{"formula": "GaN (gallium nitride)", "case": "defect pair of a Zn-for-Ga substitution and an interstitial F atom, charge -1, spin 1/2, about Cs symmetry, nucleus: Ga with 4 N at 1.89 to 1.96 Å, 1.89 Å from the atom with the most spin", "xc": "PBEsol on HSE06 geometries", "remark": "the isotropic part lacks core polarization", "Fermi contact term for ⁶⁹Ga [MHz]": -84.8, "⁶⁹Ga anisotropic hyperfine parameter b (A∥ = a + 2b) [MHz]": 2.21}
{"formula": "GaAs (gallium arsenide)", "case": "defect pair of a Ga-on-As antisite defect and an interstitial H atom, charge 0, spin 1/2, about Cs symmetry, nucleus: Ga with 4 As at 2.45 to 2.47 Å, 6.22 Å from the atom with the most spin, mean of 2 alike", "xc": "r2SCAN on HSE06 geometries", "remark": "the isotropic part lacks core polarization; in a test radical the isotropic part was over 25% off the all-electron value", "Fermi contact term for ⁶⁹Ga [MHz]": 30.7, "⁶⁹Ga anisotropic hyperfine parameter b (A∥ = a + 2b) [MHz]": 5.91}